First-principles data

compound & case & method & effective coordination of Lu atoms & average length of bonds to Lu [Å] & effective coordination of Zr atoms & average length of bonds to Zr [Å] & effective coordination of O atoms & average length of bonds to O [Å] \\
\hline
lutetium-doped ZrO$_{2}$ in the polar Pca2_1 phase, Lu on 6.25% of cation sites with compensating V_O on 1.56% of O sites & on a (001) polar-phase template at -2% epitaxial strain, in its own energetically favored orientation, one Zr$_{30}$Lu$_{2}$O$_{63}$ quasirandom configuration & r2SCAN+rVV10 & 6.3 & 2.217 & 6.6 & 2.141 & 3.4 & 2.143 \\